Simulation summary

[RPBE//rev-vdW-DF2] conversion of the SiCl₃OC(CH₃)(CHC(CH₃)(O)) adsorbate to acetylacetonate and SiCl₃ adspecies at the Si-terminated (011) face of PtSi (Miller indices for a unit cell with b < a < c), acac: acetylacetonate (remark: not checked against measurements; a lower, chelated state may have been missed): surface reaction energy ΔE, each adsorbate in its own cell = -0.28 eV
[rev-vdW-DF2] the reaction cyclo[BBB]* → BBB* on Mo(110) (remark: not checked against measurements): surface reaction energy ΔE, each adsorbate in its own cell = -0.93 eV
[rev-vdW-DF2] reaction Ti(CH3NCH2)(N(CH3)2)Cl2* → Ti(N(CH3)2)Cl2* + CH3NCH2* on Al-terminated γ-TiAl(110) (remark: this method puts whole depositions too far uphill): surface reaction energy ΔE, each adsorbate in its own cell = 0.11 eV
[optB88-vdW//rev-vdW-DF2] conversion of adsorbed N₂H₄ to 2 NH₂ adsorbates on acac/Ru(0001) at a surface ligand density of 2.5 nm⁻², 1.59 nm² cell, acac: acetylacetonate (remark: not checked against measurements): surface reaction energy ΔE, each adsorbate in its own cell = -1.04 eV